* KNaCdSiS2Se2 (P1): r2SCAN+D3(BJ) direction-averaged hole mass mh (harmonic mean) 0.903 m0
* TiAg2Al3 (Pm), with the lattice vectors of TiCu2Al3: PBEsol DOS near EF (about ±0.2 eV) 0.351 states/eV per atom, Drude plasma energy ħω_p averaged over directions 4.539 eV, direction-averaged resistivity scaling figure of merit (ρ0λ) 15.17 10⁻¹⁶ Ω m²